r²SCAN gives YHfPt4Si2 (No. 38) an ε′(633 nm) of 13 and an imaginary permittivity ε″ at 633 nm of 19. r²SCAN gives CaMgAg (No. 63) an ε′(633 nm) of -14 and an imaginary permittivity ε″ at 633 nm of 8.6. r²SCAN gives Ti2Pt4Zn3 (C2/m) an ε′(633 nm) of 5.6 and an imaginary permittivity ε″ at 633 nm of 25. r²SCAN predicts that CaY2Al6 (No. 191) has an ε′(633 nm) of 4.5 and an imaginary permittivity ε″ at 633 nm of 23. r²SCAN predicts that SrCa2 (No. 139) has an ε′(633 nm) of -9.0 and an imaginary permittivity ε″ at 633 nm of 4.0. r²SCAN gives ScRh4CuGa2 (No. 123) an ε′(633 nm) of 7.3 and an imaginary permittivity ε″ at 633 nm of 20. r²SCAN predicts that TiCoPt2 (No. 123) has an ε′(633 nm) of 6.4 and an imaginary permittivity ε″ at 633 nm of 42. r2SCAN+rVV10 gives 1T-palladium disulfide an ε′(633 nm) of 4.1 and an imaginary permittivity ε″ at 633 nm of 27. r²SCAN gives Ag3Zn7Ga (No. 156) an ε′(633 nm) of -28 and an imaginary permittivity ε″ at 633 nm of 24. r²SCAN gives MgAg8Ga4 (No. 12) an ε′(633 nm) of -18 and an imaginary permittivity ε″ at 633 nm of 17. r²SCAN gives Sr2Ag3 (No. 71) an ε′(633 nm) of -9.1 and an imaginary permittivity ε″ at 633 nm of 7.7. r²SCAN gives CaAu2Al4Si (P4/nmm) an ε′(633 nm) of 4.4 and an imaginary permittivity ε″ at 633 nm of 14. r²SCAN gives CaGa4 (No. 12) an ε′(633 nm) of 4.7 and an imaginary permittivity ε″ at 633 nm of 29. r²SCAN gives LuAlSi (Cmcm) an ε′(633 nm) of 5.2 and an imaginary permittivity ε″ at 633 nm of 26. r²SCAN predicts that Fe2Co (I4/mmm) has an ε′(633 nm) of -1.8 and an imaginary permittivity ε″ at 633 nm of 17. r²SCAN gives ordered Ta7W0.5Mo0.5 (No. 123) an ε′(633 nm) of -1.4 and an imaginary permittivity ε″ at 633 nm of 10. r²SCAN predicts that TaCuSn2 (No. 129) has an ε′(633 nm) of 12 and an imaginary permittivity ε″ at 633 nm of 28. r²SCAN gives SrPdAu4In (No. 119) an ε′(633 nm) of -8.8 and an imaginary permittivity ε″ at 633 nm of 17. r²SCAN predicts that ScCo4Ru (No. 216) has an ε′(633 nm) of -3.1 and an imaginary permittivity ε″ at 633 nm of 31. r²SCAN gives HfZrCu (Cmcm) an ε′(633 nm) of 0.19 and an imaginary permittivity ε″ at 633 nm of 21. r²SCAN predicts that Ag4Zn3In (No. 71) has an ε′(633 nm) of -19 and an imaginary permittivity ε″ at 633 nm of 24. r2SCAN+rVV10 predicts that Y2N (P-3m1) has an ε′(633 nm) of 0.17 and an imaginary permittivity ε″ at 633 nm of 4.4. r²SCAN predicts that PtAuZn2 (No. 65) has an ε′(633 nm) of -9.5 and an imaginary permittivity ε″ at 633 nm of 11. r²SCAN gives Ni3Zn2In (No. 123) an ε′(633 nm) of -6.6 and an imaginary permittivity ε″ at 633 nm of 11.